{"compound": "Cu14Zn9Si3", "space_group": "R3m, #160", "method": "r²SCAN", "net magnetic moment μ [μB/atom]": 0.0}
{"compound": "B2 cobalt monoaluminide(110) surface", "method": "r²SCAN", "γ_surf [J m⁻²]": 2.4}
{"compound": "BiScAlTe3", "space_group": "R-3m", "method": "r2SCAN+D4", "bulk modulus K [GPa]": 23}
{"compound": "NaBa3O2", "space_group": "Pmmn", "system": "wavelength: 633, thickness: 10", "method": "r²SCAN", "redness (a*)": -2, "color coordinate b*": 34, "chroma C*": 34, "solar absorptance of a flat surface [%]": 59, "light transmittance τ_v of a layer of thickness 10 nm under daylight illumination [%]": 77, "hyperbolic bandwidth [eV]": 0.01}
{"compound": "Be4Si11H21", "space_group": "P-1, #2", "method": "r²SCAN", "E_form [eV per atom]": 0.0}
{"compound": "Cu9Be4AuSi4B2S20", "space_group": "I-4, #82", "method": "r²SCAN", "E_form [eV per atom]": -0.6}
{"compound": "Sn5SiO3", "space_group": "P2_1, #4", "method": "GGA-PBEsol", "mean atomic volume [Å^3/atom]": 25}
{"compound": "CaCo5O10", "space_group": "P1, #1", "method": "r2SCAN+U", "density ρ [g/cm³]": 5.01, "decomposition energy ΔE_d (compound minus competing phases) [meV per atom]": 63}